* C40H24F4N2O8Rh2 in P-1: r²SCAN+rVV10 mean Bader charge (N) -1.24 e, mean Bader charge (H) 0.09 e, mean Bader charge (Rh) 1.10 e, mean Bader charge (C) 0.26 e, mean Bader charge (O) -1.17 e, mean Bader charge (F) -0.69 e
* Pb3Bi2Te6 in R-3m: r²SCAN+rVV10 electron mass (in the ab plane) 0.31 m_e, electron mass (along c) 0.97 m_e